DFT results

crystal & space group & system & method & calculated band gap [eV] \\
\hline
Ta$_2$Sn$_2$O$_7$ & C2/m & (001)-plane biaxial strain: +2% & HSE06 & 2.71 \\